Simulation summary

HSE06 on r2SCAN geometries run on amorphous Ga-Zn-O with Ga:Zn = 2:1, Zn atom (bonded to 5 O; 3.01 Å from the defect) at interstitial H (charge -1; as a hydroxyl; nearest metals Ga at 2.4 Å, Ga at 2.5 Å, Ga at 2.6 Å, Ga at 2.8 Å and Zn at 3.0 Å) (remark: such values missed their lab check; a learned potential made the glass; metals trap two of the electrons; includes a lasting rearrangement of the glass) finished: quadrupole coupling C_Q of ⁶⁷Zn = 14.5 MHz
r2SCAN+rVV10 run on a free-standing (211) film of 5 cation layers cut from antipolar orthorhombic (Pbca) Hf0.5Zr0.5O2, indexed on a 10.0 × 5.2 × 5.1 Å cell, Hf and Zr in alternate planes, at +1.5% biaxial strain, bare (remark: not checked against measurements; it may have no barrier to the lower form; only metastable) finished: mean bond length of O bound to 2 cations (at the face with the lower vacuum level) = 1.99 Å, mean Bader charge of O bound to 2 cations (at the face with the lower vacuum level) = -1.26 e, mean bond length of O bound to 3 cations (at the face with the lower vacuum level) = 2.18 Å, mean Bader charge of O bound to 3 cations (at the face with the lower vacuum level) = -1.34 e, mean bond length of O bound to 4 cations (at the face with the lower vacuum level) = 2.20 Å, mean Bader charge of O bound to 4 cations (at the face with the lower vacuum level) = -1.34 e
HSE06 ΔSCF on r2SCAN+rVV10 geometries run on pristine (0001) facet of α-phase Al2O3, Cl atom (in C2H6ClSi; bonded to Si) of reacted SiMe2Cl2 (split into C2H6ClSi (on O) and Cl (on Al)), surface coverage 0.73 nm⁻² (remark: not checked against measurements; other products may be lower) finished: core-level Cl 2p3/2 binding-energy shift (relative to Cl bonded to Si in gaseous SiMe2Cl2) = -1.56 eV
B2GP-PLYP-D3(BJ)//ωB97X-D3(BJ) run on gas-phase dissociative electron attachment e⁻ + WF6(thf) → WF5(thf)⁻ + F, thf: tetrahydrofuran (remark: not checked against measurements) finished: thermochemical threshold energy at 0 K = 2.23 eV
ωB97X-D3(BJ) run on gas-phase reaction TiF4 + PH3 → Ti(PH2)F3 + HF finished: activation entropy at 298 K and 1 bar (from separated reactants, singlet path) = -136.1 J/(mol K), zero-point contribution to the activation enthalpy (from separated reactants, singlet path) = -1.9 kJ/mol
rev-vdW-DF2//r2SCAN+rVV10 run on fivefold site of ScF3(100), reaction Sc(THF)2* + 3 F* → Sc vacancy + ScF3(THF)2(g) at a top Sc atom (originally bonded to 5 F), A = 1.62 nm² per surface cell (remark: not checked against measurements; a state may be metastable; includes a rearrangement of the surface; the vacancy's form may be peculiar to r2SCAN+rVV10) finished: desorption energy of the etch product = 4.22 eV
harmonic transition-state theory on optB88-vdW//rev-vdW-DF2 run on elementary step Si2Cl6* → 2 SiCl3* on a NbSi2(10-12) slab with Si termination and 6.5 CH3/nm² precoverage, lateral cell area: 1.53 nm² (remark: the same calculation in rev-vdW-DF2 missed its lab check on clean surfaces' barriers; the surface itself rearranges; the layer rearranges into a higher form than its reference, and a lower one may exist; may include a further rebuilding of the surface; any barrier to entering the layer is left out; may be too fast, as any rise to the separated fragments isn't counted; further bonds break past the saddle) finished: log10 of the reaction probability per collision from the gas (300 °C, if the layer doesn't block it) = -13.9
hybrid DFT (HSE06) run on zircon-type hafnium(IV) silicate, (H(i) + Ti(Hf)) complex, charge 0, spin 1/2, about C1 symmetry, nucleus: Si with 4 O at 1.60 to 1.69 Å, 3.86 Å from the atom with the most spin (remark: the isotropic part lacks core polarization) finished: principal ²⁹Si hyperfine value (smallest in size) = -1.10 MHz, principal ²⁹Si hyperfine value (middle in size) = -1.15 MHz, principal ²⁹Si hyperfine value (largest in size) = -2.15 MHz